Calculated properties

r2SCAN+rVV10 predicts that polar orthorhombic (Pca21) HfO2 with Y on 6.25% of the cation sites and compensating vacancies on 1.56% of the O sites, with the dopants filling adjacent cation planes in turn, normal to the polar phase's b axis (stress-free, Hf30Y2O63 cell, single domain, axis 1 the long one and 3 along the polarization as counted from fluorite) (remark: not checked against measurements) has an elastic constant C44 of 93 GPa, an elastic constant C55 of 87 GPa and an elastic constant C66 of 127 GPa.
r2SCAN predicts that polar orthorhombic (Pca21) Hf0.5Zr0.5O2 with Mg on 6.25% of the cation sites and W on 6.25% of the cation sites (stress-free, one quasi-random Hf14Zr14Mg2W2O64 cell, single domain, axis 1 the long one and 3 along the polarization as counted from fluorite) (remark: not checked against measurements) has an elastic constant C44 of 85 GPa, an elastic constant C55 of 75 GPa and an elastic constant C66 of 113 GPa.
r2SCAN gives polar o-ZrO2 co-doped on the cation sublattice with Ge (6.25%) and Ti (6.25%) (fully relaxed, one Zr28Ge2Ti2O64 special quasirandom structure (SQS), single-domain, x_1 along the long axis and x_3 along P, with P referenced to fluorite) (remark: not checked against measurements; the polar phase is strongly distorted) an elastic constant C44 of 67 GPa, an elastic constant C55 of 25 GPa and an elastic constant C66 of 73 GPa.